First-principles data

gaseous LaEt3, name: triethyllanthanum by binary-encounter-Bethe (BEB) theory on Hartree-Fock orbitals with an ωB97M-V threshold (remark: not checked against measurements) -> electron-impact ionization rate coefficient (Maxwellian electrons, kT = 2 eV) 1.8e-15 m³/s, electron-impact ionization rate coefficient (Maxwellian electrons, kT = 3 eV) 9.6e-15 m³/s, electron-impact ionization rate coefficient (Maxwellian electrons, kT = 5 eV) 4.5e-14 m³/s, electron-impact ionization rate coefficient (Maxwellian electrons, kT = 10 eV) 1.9e-13 m³/s
α-quartz silicon dioxide (space group P3$_2$21, no. 154), N–Hf defect pair (N$_{\mathrm{O}}$–Hf$_{\mathrm{Si}}$), charge +2, spin 1/2, about C1 symmetry, nucleus: O with 2 Si at 1.58 to 1.64 Å, 2.76 Å from the atom with the most spin by DD-PBE0 on HSE06 geometries -> isotropic ¹⁷O hyperfine coupling a -4.87 MHz, axial ¹⁷O hyperfine coupling b (A∥ = a + 2b) -3.51 MHz, quadrupole coupling eQVzz/h of ¹⁷O -5.54 MHz, net spin on the atom (in its Voronoi cell) 0.017 electrons